Computed values

HSE06 run on Ca5 Ir3 S12 (space group P-62m) finished: formation energy = -1.13 eV/atom